Simulation summary

At the HSE06 on r2SCAN geometries level, an O atom (bonded to 1 In, 1 Ga and 1 Zn at 1.83 to 2.21 Å) in InGaZnO4 (amorphous, quench rate = 3 K/ps) (sample 7, generated by quenching, no defect introduced) (remark: such values missed their lab check; a learned potential made the glass) shows a ¹⁷O QCC (C_Q) of 3.41 MHz.